Simulation summary

According to HSE06+D3(BJ), V_O near the a-HfO2/1L-WSe2 interface (3-coordinated site (all Hf) in amorphous HfO2, 2.5 Å away from interface 1) (remark: one site in one model; one charge is only metastable; the defect moves or rebonds away from this site; a lower structure may be missing; this method missed its lab check; includes rebonding) has an unrelaxed +1 → +2 transition level above the valence band of monolayer WSe2 of 0.20 eV and an offset ΔQ of the potential energy minima in the configuration coordinate diagram, +2/+1 of 17.5 amu^½ Å.